compound  system  theory  remark  result
amorphous phase of InGaZnO<sub>4</sub> (3 K/ps quench)  Ga atom (bonded to 5 O; 2.53 Å from the defect) at interstitial H (charge +1; as a hydroxyl; nearest metals Ga at 2.5 Å, Ga at 2.5 Å, In at 2.7 Å, In at 2.7 Å and In at 3.0 Å)  LAK on r2SCAN geometries  such values missed their lab check; a learned potential made the glass  ⁷¹Ga quadrupole coupling C_Q (eQV_zz/h) -10.9 MHz
gas-phase ion-pair formation e⁻ + InMe2(OAc) → InMe(OAc)⁺ + CH3⁻ + e⁻  -  r2SCAN-D4//ωB97X-D3(BJ)  not checked against measurements  E<sub>th</sub> (thermochemical, 0 K) 9.19 eV